Computed values

gas-phase reaction BH3(OH2) → BH3 + H2O by a collision-limit estimate on CCSD(T)//PBE0-D3(BJ) (remark: not checked against measurements) -> log10 of an upper bound on the high-pressure rate constant in s⁻¹ at 200 °C 11.5, log10 of an upper bound on the high-pressure rate constant in s⁻¹ at 300 °C 12.4, log10 of an upper bound on the high-pressure rate constant in s⁻¹ at 400 °C 12.9
the gas-phase reaction Mg(acac)2(py) → Mg(acac)2 + pyridine, acac: acetylacetonato, py: pyridine by a collision-limit estimate on ωB97M-V//PBE0-D3(BJ) (remark: not checked against measurements) -> log10 of an upper bound on the high-pressure rate constant in s⁻¹ at 200 °C 11.3, log10 of an upper bound on the high-pressure rate constant in s⁻¹ at 300 °C 12.6